First-principles data

Within non-spin-polarized r2SCAN+rVV10//rev-vdW-DF2, the decomposition of *Al(C2H5)Cl to *AlCl and *C2H5 over NiAl(100) (remark: the same calculation in rev-vdW-DF2 missed its lab check; these minima needn't be the lowest) is found to have a ΔE‡_fwd relative to the local minimum adjoining the TS on the reactant side of 0.197 eV and an activation energy for the back reaction from the local minimum just after the saddle point of 0.919 eV.